According to G₀W₀@r2SCAN, orthorhombic BaCdF4 (Cmc2_1) has an onset energy of fast electron-initiated impact ionization (G0W0) of 14.25 eV, a calculated G0W0 band gap used for the impact ionization rates of 7.62 eV and a G0W0 quasiparticle lifetime of electrons 15 eV above the conduction band minimum of 6.39 fs.
According to r2SCAN+rVV10, orthorhombic Sr2Ga3 (Cmcm) has a calculated density of 4.65 g/cm^3, an energy above the convex hull of competing phases of 10 meV per atom, a cohesive energy of 3.15 eV/atom and a DOS(EF) of 0.49 per eV per atom.
At the DD-r2SCANH with spin-orbit coupling level, monoclinic Mg2Ge3O8 (C2/m) shows a calculated VBM–CBM gap of 7.0 eV.
According to r2SCAN+rVV10, rhombohedral AlSe (R3m) has a cell volume per atom of 25 Å³/atom.
At the HSE06 with spin-orbit coupling level, trigonal NaLiGeF6 (P312) shows a calculated VBM–CBM gap of 8.9 eV.
At the r2SCAN+rVV10 level, Sm6Ge3Se14 (P3) (remark: 4f moments left out) shows a net magnetization of 0.0 μ_B/atom.
According to hybrid DFT (HSE06), orthorhombic MgZn2Se3 (Imm2) has a calculated direct band gap of 2.82 eV.
According to DFT (r2SCAN), tetragonal CaGa2Al2 (I4/mmm) has a net magnetization of 0.0 μ_B/atom.
At the the Bethe-Salpeter equation (on r2SCAN's bands, from G0W0's gap) level, AlGeO3 (P-31m) (gap: G0W0) shows a calculated first bright exciton energy (based on the G0W0 gap) of 5.73 eV.
According to DFT (r2SCAN), monoclinic Li4Sr3Si2N6 (C2/m) has a cell volume per atom of 12 Å³/atom.
According to DFT (r2SCAN), orthorhombic Pr4Mg5Ge6 (Cmc2_1) has a calculated density of 5.18 g/cm^3, an energy above the convex hull of competing phases of -19 meV per atom and a DOS(EF) of 0.09 per eV per atom.
At the r2SCAN+U level, MgMnTi2O6 (R3) shows a bulk modulus K of 177 GPa.